First-principles data

According to TASK on r2SCAN geometries, MgZnO2 (Pmc2₁) with 6.25% In substitution for Zn (1.3×10²¹ cm⁻³) (chemically ordered alloy, periodic neutral impurities, r2SCAN lattice of the undoped host, spin-orbit coupling neglected) (remark: not checked against measurements) has a shift of the valence band edge on doping (aligned at the host's cores) of -0.042 eV, a spectral weight kept by the valence band edge of 95 %, a share of the valence band edge on In of 0.1 %, a shift of the conduction band edge on doping (aligned at the host's cores) of -0.339 eV, a spectral weight kept by the conduction band edge of 94 % and a share of the conduction band edge on In of 13 %.